DFT results

amorphous Ga2O3, Ga atom (neighbours O at 1.83, 1.88 and 1.88 Å; H at 1.52 Å; nearest metal Ga at 3.03 Å; 1.52 Å from the defect) at interstitial H (charge -1; as H on metal; nearest metals Ga at 1.5 Å, Ga at 2.9 Å, Ga at 2.9 Å, Ga at 3.0 Å and Ga at 3.0 Å) by r2SCAN ΔSCF (remark: not checked against measurements; a learned potential made the glass; usually not the lowest form at this charge; includes a lasting rearrangement of the glass; without the cell's charged background, about 0.2 eV higher per unit of positive charge) => ΔEB(Ga 2p) with respect to the pristine-film Ga average -0.31 eV
splitting of a free Sn(O)H molecule into neutral SnO and H fragments by r2SCAN-D4//ωB97X-D3(BJ) (remark: not checked against measurements) => ΔE_diss(0 K) 0.93 eV